Simulation summary

## gaseous GeH2(PMe3), name: dihydrido(trimethylphosphine)germanium
G0W0@ωB97X-D3(BJ)//ωB97X-D3(BJ) results
remark: not checked against measurements
negative of the energy of occupied level 11 relative to vacuum, counted from the highest, degenerate levels grouped: 23.2 eV
negative of the energy of occupied level 12 relative to vacuum, counted from the highest, degenerate levels grouped: 25.0 eV

## gaseous SiMe3(OMe), name: methoxytrimethylsilane
G0W0@ωB97X-D3(BJ)//ωB97X-D3(BJ) results
remark: not checked against measurements
negative of the energy of occupied level 11 relative to vacuum, counted from the highest, degenerate levels grouped: 22.1 eV
negative of the energy of occupied level 12 relative to vacuum, counted from the highest, degenerate levels grouped: 22.2 eV
negative of the energy of occupied level 13 relative to vacuum, counted from the highest, degenerate levels grouped: 23.1 eV
negative of the energy of occupied level 14 relative to vacuum, counted from the highest, degenerate levels grouped: 30.9 eV